At the r2SCAN with HSE06's shift level, amorphous Ga30Ge15Se55 (remark: a learned potential made the glass) shows a refractive index at 1550 nm of 2.842.

According to r2SCAN with HSE06's shift, a-Ge21Te29Se25S25 (remark: a learned potential made the glass) has a refractive index at 1550 nm of 2.804.

According to r2SCAN with HSE06's shift, a-Ge44As6Sb20Te30 (remark: a learned potential made the glass) has a refractive index at 1550 nm of 5.120.

At the r2SCAN with HSE06's shift level, a-P10Te30Se60 (at.%) (remark: a learned potential made the glass) shows a refractive index at 1550 nm of 3.629.

At the r2SCAN with HSE06's shift level, amorphous Ge16Sb9S50Te25 (remark: a learned potential made the glass) shows a refractive index at 1550 nm of 2.820.

According to r2SCAN with HSE06's shift, a-Ga9Ge36Se55 (remark: a learned potential made the glass) has a refractive index at 1550 nm of 3.001.

According to r2SCAN with HSE06's shift, a-Ga20Ge14Si16S50 (remark: a learned potential made the glass) has a refractive index at 1550 nm of 2.665.

At the r2SCAN with HSE06's shift level, a-Ge33Te67 (remark: a learned potential made the glass) shows a refractive index at 1550 nm of 4.642.